Computed values

r2SCAN+rVV10 (on a learned potential's structures, which DFT didn't relax again where its forces were small, with any size correction from that potential's own relaxations) gives CsTl4Cl5 [P4/m] (ion: Cl, by: vacancy, directions: 3) a migration barrier for Cl by vacancies in all three directions of 0.27 eV.